Calculated properties

low-density non-crystalline InGaZnO4 (mass density 5.24 g/cm³), Zn atom (bonded to 4 O; 3.06 Å from the defect) at an O vacancy holding one H (charge -1; as H on metal; the missing O was bonded to 2 Ga and 1 Zn; nearest metals Ga at 1.8 Å, Ga at 1.9 Å, Zn at 2.4 Å, Zn at 3.1 Å and Zn at 3.3 Å); r2SCAN (remark: such values missed their lab check; a learned potential made the glass; metals trap two of the electrons, and in HSE06 such forms are almost never as stable as charge +1); quadrupole coupling C_Q of ⁶⁷Zn 14.8 MHz; field-gradient asymmetry η 0.88
amorphous InZnO_x (In/Zn = 1/3), Zn atom (bonded to 3 O; to 4 O without the defect; 3.52 Å from the defect) at an O vacancy holding one H (charge -1; as H on metal; the missing O was bonded to 1 In and 3 Zn; nearest metals Zn at 1.9 Å, Zn at 2.0 Å, Zn at 2.1 Å, In at 2.1 Å and Zn at 3.0 Å); r2SCAN (remark: such values missed their lab check; a learned potential made the glass; it may ionize in a larger cell; metals trap two of the electrons, and in HSE06 such forms are almost never as stable as charge +1); quadrupole coupling C_Q of ⁶⁷Zn -20.8 MHz; field-gradient asymmetry η 0.59